Computed values

r2SCAN+rVV10 gives IrPtSnSiSb (space group P2_1, No. 4) a formation energy of -0.54 eV/atom. DFT-r2SCAN gives Ga2IrO5 (space group C2/m, No. 12) a formation energy of -1.62 eV/atom. r2SCAN+U predicts that Cu2FeF6 (space group P2_1/c, No. 14) has a formation energy of -2.07 eV/atom. r2SCAN+rVV10 predicts that Hf2GeO5 (space group P2_1/c, No. 14) (nonmagnetic calculation) has a formation energy of -3.19 eV/atom.